Calculations on a Ga vacancy (VGa) in GaAs (gallium arsenide) (charge -2, spin 1/2, about C3v symmetry) with HSE06 (remark: sensitive to the k-mesh) yield a summed spin population Σρ(As) of 0.87 electrons and a summed spin population Σρ(Ga) of 0.13 electrons.